[HSE06-D3(BJ)//r2SCAN+rVV10] α-quartz SiO2(0001) slab at a geminal hydroxyl coverage of 9.7 OH/nm², etch step (*O)SiF3 + HCl(g) + NH3(g) → *OH + NH3(g) + SiClF3(g) (HCl breaking the last Si-O back bond, with NH3 as the proton's relay; once the site has reacted with 1 HF), 1.44 nm² surface cell (remark: not checked against measurements; a proton is already shared or passed in the adsorbed state): ΔE_ads of the co-adsorbed reactant pair (negative if favorable) = -1.44 eV
[HSE06-D3(BJ)//r2SCAN+rVV10 with a CCSD(T) cluster correction] (0001) surface of β-Si3N4 terminated by NH2 (6.0 nm⁻²) and NH (6.0 nm⁻²), etch step (*N)2(*NH)SiBr + HF(g) + H2O(g) → (*N)2SiBrF···*NH2 + H2O(g) (HF adding across the Si-N back bond (to *NH), with H2O as the proton's relay), 1.50 nm² surface cell (remark: not checked against measurements; a proton is already shared or passed in the adsorbed state): ΔE_ads of the co-adsorbed reactant pair (negative if favorable) = -1.17 eV